Relaxed structures from a DFT study of Ti substituting for Si at the Σ5 (310)[001] symmetric tilt grain boundary in fluorite CoSi2

They can include metastable forms and reference structures, such as a clean host or a free molecule. Learned potentials proposed many of the starting structures, and made any amorphous part.

A slab (58 Co, 115 Si and 1 Ti atoms, net moment 0.9 μB), relaxed in r2SCAN with the first 30 atoms held:
174
Lattice="10.6311 0 0 0 8.4046 0 0 0 37.41" pbc="T T F"
Co 8.067 4.074 16.045
Si 1.344 8.139 16.164
Si 9.346 8.125 16.172
Si 1.404 2.187 16.713
Si 9.239 2.201 16.705
Co 5.44 6.574 16.734
Si 6.723 2.365 16.77
Si 3.931 2.54 16.78
Co 0.066 6.302 16.896
Co 10.599 3.744 17.556
Si 6.369 4.648 17.812
Co 4.032 4.795 17.834
Si 8.862 5.316 17.937
Co 2.718 0.79 18.036
Si 1.79 5.16 17.973
Si 3.649 7.077 18.015
Si 7.239 7.159 17.986
Co 8.003 0.861 18.071
Si 0.05 6.97 18.975
Si 9.291 2.719 19.149
Si 6.713 2.516 19.182
Si 1.285 2.681 19.154
Si 3.923 2.696 19.159
Co 5.461 6.512 19.225
Co 7.825 4.416 19.842
Si 6.624 0.042 19.986
Si 4.031 0.055 19.976
Si 9.226 0.244 19.969
Si 1.411 0.268 19.961
Co 2.617 4.339 19.97
Si 10.479 1.718 6.436
Co 5.388 1.974 6.939
Si 8.954 5.799 6.926
Si 5.194 4.384 7.007
Si 4.227 0.071 7.384
Si 1.127 8.4 7.461
Si 6.691 0.013 7.59
Co 2.954 4.033 7.615
Co 7.519 4.223 7.573
Si 9.182 8.324 7.558
Ti 2.716 6.58 7.999
Co 5.435 6.503 8.239
Co 10.546 6.594 8.277
Si 1.358 2.404 8.359
Si 9.175 2.519 8.36
Si 3.994 2.336 8.583
Si 6.682 2.4 8.62
Si 1.247 4.849 9.1
Co 2.67 0.608 9.164
Si 9.215 4.925 9.226
Co 8.002 0.749 9.327
Si 4.067 4.857 9.368
Si 6.613 4.933 9.435
Co 10.605 3.243 10.008
Si 1.233 7.445 10.07
Si 4.112 7.436 10.058
Si 6.67 7.442 10.056
Si 9.307 7.431 10.072
Co 5.304 3.214 10.251
Co 2.644 5.806 10.808
Si 1.326 1.547 10.857
Si 3.946 1.489 10.95
Si 6.666 1.539 11.024
Si 9.325 1.58 10.959
Co 7.979 5.772 10.977
Si 1.321 4.084 11.695
Si 9.303 4.055 11.75
Si 3.925 4.11 11.833
Co 5.321 8.242 11.767
Co 0.012 8.272 11.755
Si 6.665 4.088 11.867
Co 2.627 2.379 12.579
Si 1.353 6.584 12.595
Si 3.957 6.588 12.626
Si 9.309 6.614 12.636
Co 7.988 2.399 12.662
Si 6.66 6.601 12.678
Si 1.34 0.683 13.432
Si 9.317 0.7 13.43
Co 0.003 4.894 13.399
Si 3.999 0.725 13.473
Si 6.629 0.717 13.478
Co 5.278 4.911 13.512
Si 1.276 3.167 14.244
Si 3.904 3.243 14.289
Si 9.341 3.199 14.294
Si 6.676 3.263 14.325
Co 2.664 7.452 14.347
Co 8.018 7.481 14.36
Si 1.321 5.76 15.049
Si 6.714 5.722 15.088
Si 9.329 5.738 15.1
Co 0.002 1.391 15.161
Co 5.303 1.631 15.216
Si 3.948 5.674 15.251
Co 2.456 4.045 15.959
Si 4.015 8.321 15.971
Si 6.648 8.33 15.951
Co 5.304 1.787 20.725
Co 10.595 1.865 20.808
Si 1.344 6.004 20.832
Si 9.251 6.01 20.797
Si 3.96 5.982 20.881
Si 6.672 6.018 21.014
Si 9.229 3.545 21.624
Co 2.646 7.728 21.644
Si 1.321 3.53 21.663
Si 3.979 3.489 21.664
Si 6.601 3.497 21.659
Co 7.99 7.737 21.681
Si 1.31 1.005 22.491
Si 3.985 0.997 22.503
Si 6.614 0.993 22.511
Si 9.291 1.024 22.508
Co 10.588 5.203 22.468
Co 5.29 5.163 22.565
Co 2.651 2.677 23.328
Co 7.937 2.69 23.323
Si 1.319 6.87 23.339
Si 3.961 6.873 23.354
Si 6.623 6.886 23.379
Si 9.28 6.878 23.367
Co 5.294 0.155 24.202
Co 10.617 0.159 24.159
Si 3.959 4.335 24.221
Si 6.621 4.341 24.232
Si 1.303 4.363 24.171
Si 9.282 4.357 24.179
Si 1.31 1.843 24.989
Si 9.273 1.843 25.01
Si 3.982 1.857 25.026
Si 6.615 1.854 25.036
Co 7.934 6.031 25.048
Co 2.648 6.024 25.054
Si 1.358 7.763 25.808
Si 9.239 7.757 25.817
Co 5.295 3.548 25.937
Co 10.622 3.508 25.879
Si 3.974 7.72 25.892
Si 6.587 7.698 25.916
Co 2.644 1.032 26.689
Co 7.925 0.999 26.708
Si 1.308 5.205 26.722
Si 9.295 5.204 26.677
Si 3.903 5.183 26.776
Si 6.67 5.194 26.771
Co 10.626 6.972 27.404
Si 9.303 2.638 27.535
Si 1.286 2.66 27.563
Si 3.955 2.695 27.564
Si 6.65 2.716 27.612
Co 5.243 6.834 27.667
Si 1.266 0.211 28.345
Si 6.637 0.118 28.397
Si 3.932 0.202 28.386
Si 9.239 0.172 28.419
Co 8.121 4.362 28.448
Co 2.523 4.35 28.565
Si 9.394 6.152 29.03
Si 1.229 6.143 29.167
Co 5.305 1.801 29.27
Co 10.579 1.846 29.3
Si 6.544 5.895 29.251
Si 3.79 6.162 29.255
Si 4.199 3.628 29.944
Co 10.581 4.327 30.049
Co 2.516 7.828 30.049
Si 8.759 2.903 30.141
Co 7.923 7.54 30.076
Si 1.772 2.872 30.152
Co 6.561 3.64 30.223
Si 6.992 1.158 30.643
Si 3.636 1.241 30.692
Si 8.255 5.232 30.916

A slab (58 Co, 115 Si and 1 Ti atoms, net moment 0.4 μB), relaxed in r2SCAN with the first 30 atoms held:
174
Lattice="10.6311 0 0 0 8.4046 0 0 0 37.41" pbc="T T F"
Co 8.067 4.074 16.045
Si 1.344 8.139 16.164
Si 9.346 8.125 16.172
Si 1.404 2.187 16.713
Si 9.239 2.201 16.705
Co 5.44 6.574 16.734
Si 6.723 2.365 16.77
Si 3.931 2.54 16.78
Co 0.066 6.302 16.896
Co 10.599 3.744 17.556
Si 6.369 4.648 17.812
Co 4.032 4.795 17.834
Si 8.862 5.316 17.937
Co 2.718 0.79 18.036
Si 1.79 5.16 17.973
Si 3.649 7.077 18.015
Si 7.239 7.159 17.986
Co 8.003 0.861 18.071
Si 0.05 6.97 18.975
Si 9.291 2.719 19.149
Si 6.713 2.516 19.182
Si 1.285 2.681 19.154
Si 3.923 2.696 19.159
Co 5.461 6.512 19.225
Co 7.825 4.416 19.842
Si 6.624 0.042 19.986
Si 4.031 0.055 19.976
Si 9.226 0.244 19.969
Si 1.411 0.268 19.961
Co 2.617 4.339 19.97
Si 1.516 5.993 6.663
Co 5.324 1.556 6.834
Si 8.955 6.061 6.844
Si 4.021 5.674 6.909
Ti 10.581 4.16 7.281
Co 2.659 4.103 7.561
Co 7.852 4.187 7.565
Si 1.232 8.175 7.642
Si 4.086 8.309 7.629
Si 9.377 8.25 7.667
Si 6.635 8.361 7.686
Si 1.383 2.346 8.288
Si 9.158 2.411 8.315
Co 5.397 6.603 8.339
Si 3.985 2.446 8.424
Si 6.611 2.448 8.44
Co 10.597 6.467 8.513
Co 2.631 0.674 9.165
Co 8.021 0.742 9.258
Si 1.449 4.929 9.303
Si 4.017 4.908 9.272
Si 6.598 4.921 9.321
Si 9.135 4.934 9.319
Co 10.614 3.258 9.934
Si 1.331 7.415 10.109
Si 4.03 7.434 10.07
Si 9.294 7.432 10.144
Si 6.662 7.457 10.11
Co 5.287 3.23 10.156
Si 3.959 1.525 10.901
Si 1.321 1.572 10.875
Si 6.648 1.56 10.942
Si 9.332 1.585 10.937
Co 2.71 5.779 10.944
Co 7.93 5.774 10.995
Si 1.322 4.06 11.715
Si 9.303 4.055 11.73
Si 3.986 4.087 11.832
Si 6.616 4.087 11.823
Co 0.024 8.297 11.766
Co 5.311 8.278 11.772
Co 2.64 2.376 12.578
Co 7.979 2.401 12.613
Si 1.353 6.599 12.631
Si 9.308 6.618 12.632
Si 3.989 6.603 12.681
Si 6.639 6.613 12.686
Si 1.357 0.686 13.443
Si 9.304 0.716 13.42
Co 10.62 4.886 13.391
Si 3.999 0.73 13.473
Si 6.632 0.734 13.466
Co 5.3 4.915 13.547
Si 1.276 3.171 14.244
Si 3.91 3.249 14.286
Si 9.327 3.197 14.281
Si 6.687 3.257 14.306
Co 2.667 7.461 14.379
Co 8.021 7.49 14.357
Si 1.313 5.754 15.046
Si 6.74 5.726 15.096
Si 9.332 5.738 15.099
Co 10.626 1.394 15.151
Co 5.307 1.638 15.218
Si 3.935 5.671 15.261
Si 6.646 8.334 15.948
Co 2.452 4.042 15.959
Si 4.022 8.335 15.982
Co 5.304 1.787 20.725
Co 10.595 1.866 20.807
Si 1.344 6.005 20.832
Si 9.252 6.011 20.797
Si 3.96 5.982 20.881
Si 6.673 6.019 21.014
Si 9.229 3.546 21.624
Co 2.646 7.728 21.644
Si 1.321 3.53 21.664
Si 3.979 3.489 21.664
Si 6.601 3.498 21.658
Co 7.99 7.738 21.681
Si 1.31 1.005 22.491
Si 3.985 0.998 22.503
Si 6.614 0.993 22.511
Si 9.291 1.024 22.507
Co 10.588 5.203 22.468
Co 5.291 5.164 22.565
Co 2.65 2.677 23.328
Co 7.938 2.69 23.322
Si 1.319 6.87 23.339
Si 3.961 6.874 23.354
Si 6.624 6.886 23.379
Si 9.28 6.878 23.367
Co 5.294 0.155 24.202
Co 10.617 0.16 24.159
Si 3.96 4.335 24.22
Si 6.622 4.342 24.231
Si 1.303 4.363 24.171
Si 9.282 4.357 24.179
Si 1.31 1.843 24.989
Si 9.273 1.843 25.01
Si 3.982 1.857 25.026
Si 6.615 1.854 25.036
Co 7.934 6.032 25.048
Co 2.648 6.025 25.054
Si 1.358 7.763 25.807
Si 9.239 7.758 25.817
Co 5.295 3.548 25.936
Co 10.622 3.508 25.879
Si 3.974 7.72 25.892
Si 6.587 7.699 25.916
Co 2.644 1.032 26.689
Co 7.926 1 26.708
Si 1.308 5.205 26.722
Si 9.295 5.205 26.677
Si 3.903 5.183 26.776
Si 6.67 5.194 26.771
Co 10.626 6.972 27.404
Si 9.303 2.639 27.535
Si 1.286 2.661 27.563
Si 3.956 2.695 27.563
Si 6.65 2.716 27.612
Co 5.243 6.834 27.667
Si 1.266 0.211 28.345
Si 6.637 0.119 28.397
Si 3.932 0.202 28.386
Si 9.239 0.173 28.419
Co 8.12 4.363 28.449
Co 2.525 4.35 28.564
Si 9.394 6.152 29.03
Si 1.229 6.142 29.167
Co 5.305 1.801 29.271
Co 10.579 1.846 29.3
Si 6.542 5.894 29.252
Si 3.79 6.162 29.254
Si 4.199 3.629 29.944
Co 2.516 7.827 30.049
Si 8.759 2.902 30.141
Co 10.58 4.328 30.05
Co 7.923 7.539 30.075
Si 1.772 2.873 30.151
Co 6.561 3.64 30.224
Si 6.991 1.157 30.644
Si 3.635 1.242 30.691
Si 8.254 5.232 30.915

A slab (58 Co and 116 Si atoms, net moment 1.9 μB), relaxed in r2SCAN with the first 30 atoms held:
174
Lattice="10.6311 0 0 0 8.4046 0 0 0 37.41" pbc="T T F"
Co 8.067 4.074 16.045
Si 1.344 8.139 16.164
Si 9.346 8.125 16.172
Si 1.404 2.187 16.713
Si 9.239 2.201 16.705
Co 5.44 6.574 16.734
Si 6.723 2.365 16.77
Si 3.931 2.54 16.78
Co 0.066 6.302 16.896
Co 10.599 3.744 17.556
Si 6.369 4.648 17.812
Co 4.032 4.795 17.834
Si 8.862 5.316 17.937
Co 2.718 0.79 18.036
Si 1.79 5.16 17.973
Si 3.649 7.077 18.015
Si 7.239 7.159 17.986
Co 8.003 0.861 18.071
Si 0.05 6.97 18.975
Si 9.291 2.719 19.149
Si 6.713 2.516 19.182
Si 1.285 2.681 19.154
Si 3.923 2.696 19.159
Co 5.461 6.512 19.225
Co 7.825 4.416 19.842
Si 6.624 0.042 19.986
Si 4.031 0.055 19.976
Si 9.226 0.244 19.969
Si 1.411 0.268 19.961
Co 2.617 4.339 19.97
Si 1.252 6.265 6.296
Si 9.246 6.157 6.361
Si 0.026 4.202 6.928
Si 3.696 5.968 6.925
Co 5.304 1.862 7.081
Si 4.004 0.099 7.609
Co 8.519 4.289 7.597
Co 2.168 4.409 7.587
Si 1.157 8.246 7.63
Si 9.425 8.185 7.596
Si 6.565 0.085 7.692
Si 7.011 2.633 8.268
Si 3.631 2.659 8.28
Co 5.262 6.739 8.294
Co 0.027 6.298 8.402
Si 1.211 2.502 8.545
Si 9.446 2.465 8.552
Si 6.719 5.054 9.042
Co 2.503 0.77 9.148
Co 8.136 0.745 9.16
Si 3.953 5.014 9.198
Si 9.314 4.9 9.524
Si 1.324 4.908 9.566
Co 5.319 3.241 9.784
Si 6.652 7.505 10.046
Si 1.323 7.401 10.077
Si 9.336 7.396 10.078
Si 3.973 7.532 10.056
Co 0.013 3.248 10.366
Si 3.982 1.601 10.807
Si 6.668 1.601 10.818
Co 7.886 5.814 10.942
Si 1.342 1.519 11.001
Si 9.299 1.527 11.001
Co 2.759 5.819 10.983
Si 4.054 4.058 11.703
Si 6.584 4.077 11.653
Co 5.321 8.35 11.726
Co 0.014 8.228 11.764
Si 1.453 4.113 11.894
Si 9.18 4.111 11.87
Co 2.73 2.375 12.586
Co 7.904 2.397 12.599
Si 9.277 6.597 12.633
Si 1.368 6.6 12.663
Si 6.63 6.648 12.653
Si 4.027 6.655 12.684
Si 1.37 0.682 13.439
Si 9.285 0.706 13.415
Co 5.321 4.896 13.445
Co 10.617 4.892 13.449
Si 4.026 0.727 13.486
Si 6.62 0.731 13.469
Si 1.302 3.155 14.262
Si 9.303 3.178 14.285
Si 3.951 3.26 14.286
Si 6.671 3.262 14.301
Co 2.688 7.468 14.386
Co 8.002 7.486 14.354
Co 10.624 1.392 15.137
Si 6.704 5.717 15.069
Si 1.34 5.77 15.072
Si 9.307 5.75 15.12
Co 5.313 1.634 15.232
Si 3.98 5.673 15.214
Co 2.476 4.046 15.956
Si 4.029 8.339 15.997
Si 6.647 8.332 15.954
Co 5.304 1.787 20.725
Co 10.595 1.866 20.806
Si 1.344 6.004 20.831
Si 9.251 6.011 20.798
Si 3.961 5.981 20.88
Si 6.672 6.018 21.014
Si 9.229 3.546 21.624
Co 2.646 7.728 21.643
Si 1.321 3.53 21.663
Si 3.979 3.489 21.664
Si 6.601 3.497 21.658
Co 7.99 7.737 21.681
Si 1.31 1.005 22.49
Si 3.985 0.997 22.503
Si 6.614 0.993 22.511
Si 9.291 1.024 22.507
Co 10.588 5.204 22.468
Co 5.29 5.163 22.566
Co 2.651 2.677 23.327
Co 7.938 2.69 23.322
Si 1.319 6.87 23.339
Si 3.961 6.874 23.353
Si 6.624 6.886 23.379
Si 9.28 6.878 23.367
Co 5.294 0.154 24.202
Co 10.617 0.16 24.159
Si 3.959 4.335 24.221
Si 6.622 4.341 24.232
Si 1.303 4.363 24.171
Si 9.282 4.357 24.179
Si 1.31 1.843 24.989
Si 9.273 1.843 25.01
Si 3.982 1.857 25.026
Si 6.615 1.854 25.036
Co 7.934 6.032 25.048
Co 2.648 6.025 25.054
Si 1.357 7.763 25.808
Si 9.239 7.758 25.816
Co 5.295 3.547 25.936
Co 10.623 3.508 25.879
Si 3.974 7.72 25.892
Si 6.587 7.698 25.916
Co 2.643 1.032 26.689
Co 7.926 0.999 26.707
Si 1.308 5.205 26.722
Si 9.295 5.204 26.677
Si 3.904 5.183 26.776
Si 6.67 5.194 26.771
Co 10.626 6.971 27.404
Si 9.304 2.638 27.535
Si 1.286 2.661 27.563
Si 3.956 2.694 27.563
Si 6.651 2.716 27.611
Co 5.243 6.834 27.668
Si 1.265 0.211 28.344
Si 6.638 0.119 28.397
Si 3.932 0.202 28.386
Si 9.24 0.173 28.419
Co 8.12 4.362 28.448
Co 2.525 4.351 28.564
Si 9.393 6.152 29.029
Si 1.228 6.142 29.167
Co 5.306 1.801 29.27
Co 10.579 1.847 29.3
Si 6.545 5.895 29.251
Si 3.789 6.163 29.254
Si 4.199 3.628 29.944
Co 2.515 7.828 30.049
Si 8.759 2.902 30.142
Co 10.579 4.329 30.051
Co 7.923 7.54 30.076
Si 1.77 2.876 30.152
Co 6.561 3.64 30.224
Si 6.991 1.158 30.644
Si 3.635 1.243 30.69
Si 8.255 5.233 30.916

A slab (58 Co, 115 Si and 1 Ti atoms, net moment 0.9 μB), relaxed in r2SCAN with the first 30 atoms held:
174
Lattice="10.6311 0 0 0 8.4046 0 0 0 37.41" pbc="T T F"
Co 8.067 4.074 16.045
Si 1.344 8.139 16.164
Si 9.346 8.125 16.172
Si 1.404 2.187 16.713
Si 9.239 2.201 16.705
Co 5.44 6.574 16.734
Si 6.723 2.365 16.77
Si 3.931 2.54 16.78
Co 0.066 6.302 16.896
Co 10.599 3.744 17.556
Si 6.369 4.648 17.812
Co 4.032 4.795 17.834
Si 8.862 5.316 17.937
Co 2.718 0.79 18.036
Si 1.79 5.16 17.973
Si 3.649 7.077 18.015
Si 7.239 7.159 17.986
Co 8.003 0.861 18.071
Si 0.05 6.97 18.975
Si 9.291 2.719 19.149
Si 6.713 2.516 19.182
Si 1.285 2.681 19.154
Si 3.923 2.696 19.159
Co 5.461 6.512 19.225
Co 7.825 4.416 19.842
Si 6.624 0.042 19.986
Si 4.031 0.055 19.976
Si 9.226 0.244 19.969
Si 1.411 0.268 19.961
Co 2.617 4.339 19.97
Si 10.613 1.52 6.483
Co 5.241 1.512 6.837
Si 9.04 5.93 6.828
Si 3.839 5.664 6.92
Ti 0.094 4.043 7.253
Si 9.217 8.24 7.532
Co 2.615 4.01 7.615
Co 7.887 4.141 7.593
Si 1.383 8.217 7.601
Si 3.918 8.251 7.568
Si 6.56 8.322 7.676
Co 5.298 6.57 8.336
Co 10.618 6.588 8.349
Si 6.585 2.422 8.419
Si 9.137 2.41 8.401
Si 1.391 2.257 8.465
Si 3.973 2.399 8.458
Co 7.977 0.702 9.249
Co 2.671 0.663 9.322
Si 3.99 4.879 9.279
Si 6.602 4.923 9.282
Si 1.41 4.993 9.265
Si 9.198 4.972 9.267
Co 10.602 3.276 9.96
Si 1.31 7.407 10.082
Si 4.034 7.412 10.094
Si 6.631 7.424 10.084
Si 9.322 7.435 10.077
Co 5.296 3.228 10.159
Si 6.645 1.548 10.94
Si 1.296 1.579 10.933
Si 9.312 1.572 10.913
Si 3.996 1.531 10.962
Co 2.685 5.767 10.954
Co 7.955 5.778 10.959
Si 1.315 4.064 11.719
Si 9.3 4.065 11.724
Si 3.979 4.08 11.823
Si 6.636 4.091 11.797
Co 0.005 8.281 11.754
Co 5.332 8.261 11.793
Co 2.637 2.383 12.606
Co 7.981 2.401 12.605
Si 1.342 6.6 12.632
Si 9.303 6.61 12.621
Si 3.986 6.595 12.674
Si 6.66 6.6 12.674
Si 1.343 0.682 13.443
Si 9.305 0.712 13.413
Co 10.613 4.887 13.399
Si 4.003 0.729 13.48
Si 6.64 0.733 13.472
Co 5.311 4.906 13.523
Si 1.269 3.175 14.252
Si 9.324 3.193 14.279
Si 3.919 3.252 14.292
Si 6.691 3.255 14.301
Co 2.666 7.461 14.373
Co 8.024 7.488 14.357
Si 1.315 5.757 15.046
Si 6.731 5.724 15.092
Si 9.327 5.74 15.101
Co 10.622 1.392 15.153
Co 5.311 1.636 15.22
Si 3.95 5.674 15.245
Si 6.649 8.331 15.948
Co 2.456 4.046 15.96
Si 4.022 8.332 15.981
Co 5.304 1.787 20.725
Co 10.595 1.866 20.807
Si 1.344 6.004 20.831
Si 9.252 6.011 20.797
Si 3.96 5.981 20.881
Si 6.673 6.019 21.014
Si 9.229 3.546 21.624
Co 2.646 7.728 21.644
Si 1.321 3.53 21.663
Si 3.979 3.489 21.665
Si 6.601 3.497 21.658
Co 7.99 7.737 21.681
Si 1.31 1.005 22.491
Si 3.985 0.998 22.504
Si 6.614 0.993 22.511
Si 9.291 1.024 22.507
Co 10.588 5.203 22.468
Co 5.29 5.163 22.565
Co 2.65 2.677 23.328
Co 7.937 2.69 23.322
Si 1.319 6.87 23.339
Si 3.961 6.874 23.354
Si 6.623 6.886 23.379
Si 9.28 6.878 23.367
Co 5.294 0.155 24.202
Co 10.616 0.16 24.159
Si 3.959 4.335 24.22
Si 6.621 4.341 24.232
Si 1.303 4.363 24.171
Si 9.281 4.357 24.179
Si 1.31 1.843 24.989
Si 9.273 1.843 25.01
Si 3.982 1.857 25.027
Si 6.615 1.854 25.036
Co 7.934 6.032 25.048
Co 2.648 6.025 25.054
Si 1.357 7.763 25.808
Si 9.239 7.757 25.817
Co 5.295 3.548 25.936
Co 10.623 3.508 25.879
Si 3.973 7.72 25.892
Si 6.587 7.699 25.916
Co 2.644 1.032 26.689
Co 7.925 0.999 26.708
Si 1.308 5.205 26.722
Si 9.295 5.205 26.677
Si 3.903 5.183 26.776
Si 6.67 5.194 26.771
Co 10.626 6.972 27.404
Si 9.303 2.639 27.534
Si 1.286 2.661 27.562
Si 3.955 2.695 27.564
Si 6.65 2.716 27.612
Co 5.243 6.834 27.667
Si 1.265 0.211 28.345
Si 6.637 0.119 28.398
Si 3.932 0.202 28.386
Si 9.239 0.172 28.419
Co 8.121 4.363 28.447
Co 2.524 4.351 28.564
Si 9.393 6.151 29.03
Si 1.228 6.142 29.167
Co 5.304 1.802 29.271
Co 10.578 1.846 29.299
Si 6.545 5.895 29.251
Si 3.789 6.163 29.255
Si 4.199 3.63 29.944
Co 10.58 4.327 30.05
Co 2.515 7.828 30.049
Si 1.771 2.873 30.15
Si 8.758 2.904 30.14
Co 7.923 7.541 30.076
Co 6.56 3.642 30.223
Si 6.991 1.158 30.644
Si 3.635 1.242 30.692
Si 8.254 5.234 30.918

A slab (58 Co, 115 Si and 1 Ti atoms, net moment 0.4 μB), relaxed in r2SCAN with the first 30 atoms held:
174
Lattice="10.6311 0 0 0 8.4046 0 0 0 37.41" pbc="T T F"
Co 8.067 4.074 16.045
Si 1.344 8.139 16.164
Si 9.346 8.125 16.172
Si 1.404 2.187 16.713
Si 9.239 2.201 16.705
Co 5.44 6.574 16.734
Si 6.723 2.365 16.77
Si 3.931 2.54 16.78
Co 0.066 6.302 16.896
Co 10.599 3.744 17.556
Si 6.369 4.648 17.812
Co 4.032 4.795 17.834
Si 8.862 5.316 17.937
Co 2.718 0.79 18.036
Si 1.79 5.16 17.973
Si 3.649 7.077 18.015
Si 7.239 7.159 17.986
Co 8.003 0.861 18.071
Si 0.05 6.97 18.975
Si 9.291 2.719 19.149
Si 6.713 2.516 19.182
Si 1.285 2.681 19.154
Si 3.923 2.696 19.159
Co 5.461 6.512 19.225
Co 7.825 4.416 19.842
Si 6.624 0.042 19.986
Si 4.031 0.055 19.976
Si 9.226 0.244 19.969
Si 1.411 0.268 19.961
Co 2.617 4.339 19.97
Si 10.623 1.451 6.503
Co 5.286 1.533 6.809
Si 9.371 5.75 6.824
Si 1.227 5.724 6.862
Si 3.936 5.68 6.882
Co 2.614 4.084 7.545
Co 7.977 4.1 7.561
Si 1.392 8.197 7.587
Si 9.22 8.179 7.566
Si 3.965 8.306 7.596
Si 6.634 8.349 7.654
Co 5.323 6.604 8.299
Si 1.301 2.383 8.418
Si 3.968 2.435 8.4
Si 6.642 2.421 8.401
Si 9.284 2.43 8.397
Co -0.001 6.637 8.54
Si 3.979 4.899 9.248
Si 6.645 4.932 9.205
Si 9.268 4.924 9.246
Co 2.662 0.712 9.265
Co 7.988 0.727 9.275
Si 1.341 4.91 9.271
Co 5.308 3.254 10.104
Co 10.616 3.251 10.077
Si 4.024 7.426 10.056
Si 6.633 7.428 10.064
Si 1.349 7.46 10.143
Si 9.289 7.468 10.154
Si 1.318 1.562 10.93
Si 3.994 1.557 10.922
Si 6.642 1.575 10.928
Si 9.314 1.562 10.945
Co 2.695 5.77 10.935
Co 7.941 5.765 10.936
Si 1.345 4.071 11.759
Si 3.99 4.078 11.795
Si 6.628 4.087 11.775
Si 9.278 4.071 11.752
Co 0.015 8.284 11.821
Co 5.321 8.27 11.762
Co 2.665 2.381 12.606
Co 7.961 2.402 12.62
Si 1.354 6.593 12.634
Si 9.294 6.6 12.62
Si 3.992 6.599 12.668
Si 6.652 6.605 12.656
Si 9.287 0.722 13.434
Co 10.615 4.896 13.412
Si 1.37 0.693 13.461
Si 4.014 0.725 13.472
Si 6.625 0.729 13.463
Co 5.31 4.906 13.507
Si 1.278 3.176 14.248
Si 9.322 3.198 14.279
Si 3.928 3.255 14.291
Si 6.683 3.259 14.304
Co 8.012 7.484 14.347
Co 2.679 7.458 14.373
Si 6.72 5.722 15.085
Si 9.321 5.747 15.105
Si 1.323 5.762 15.054
Co 10.623 1.397 15.156
Co 5.31 1.634 15.222
Si 3.959 5.67 15.24
Si 6.65 8.329 15.946
Co 2.46 4.046 15.96
Si 4.025 8.332 15.983
Co 5.302 1.789 20.725
Co 10.6 1.864 20.808
Si 1.346 6.005 20.827
Si 9.249 6.012 20.794
Si 3.96 5.98 20.879
Si 6.673 6.018 21.012
Si 9.233 3.546 21.615
Co 2.644 7.73 21.641
Si 1.329 3.523 21.673
Si 3.968 3.481 21.678
Si 6.602 3.496 21.657
Co 7.991 7.74 21.681
Si 1.307 1.002 22.501
Si 3.978 1.001 22.498
Si 6.61 0.991 22.51
Si 9.302 1.017 22.512
Co 10.594 5.202 22.456
Co 5.287 5.161 22.562
Co 7.948 2.683 23.31
Si 1.306 6.878 23.331
Si 3.961 6.875 23.342
Co 2.642 2.661 23.364
Si 6.619 6.889 23.372
Si 9.299 6.888 23.358
Co 5.276 0.161 24.199
Co 10.625 0.164 24.181
Si 3.96 4.334 24.219
Si 6.635 4.339 24.213
Si 1.298 4.369 24.169
Si 9.291 4.354 24.163
Si 6.636 1.831 25.017
Si 9.272 1.845 25.016
Co 7.961 6.033 25.013
Co 2.632 6.051 25.03
Si 1.316 1.832 25.051
Si 3.942 1.818 25.072
Si 9.245 7.755 25.837
Co 5.328 3.499 25.907
Co 10.609 3.527 25.875
Si 1.328 7.748 25.851
Si 3.95 7.734 25.881
Si 6.628 7.709 25.866
Co 7.93 1.015 26.73
Si 1.299 5.235 26.71
Si 3.948 5.191 26.677
Si 6.694 5.161 26.705
Si 9.285 5.221 26.681
Co 2.587 1.002 26.85
Si 4.016 2.688 27.492
Si 9.273 2.675 27.526
Co 5.32 6.815 27.539
Co 10.591 6.968 27.485
Si 1.217 2.72 27.561
Si 6.622 2.712 27.679
Si 4.038 0.025 28.377
Si 6.613 0.131 28.37
Co 2.657 4.326 28.358
Co 8.074 4.38 28.435
Si 1.084 0.161 28.538
Si 9.197 0.255 28.522
Si 9.252 6.214 29.053
Si 6.513 5.898 29.185
Si 1.158 5.963 29.235
Si 3.917 6.022 29.167
Co 5.217 1.761 29.283
Co 10.525 2.037 29.348
Ti 2.69 1.764 29.522
Si 4.237 3.736 29.962
Co 2.588 7.616 29.969
Co 7.794 7.586 30.085
Si 8.668 2.964 30.173
Co 6.499 3.569 30.185
Si 1.356 3.686 30.163
Co 10.064 4.662 30.373
Si 6.93 1.209 30.633
Si 7.933 5.276 30.984
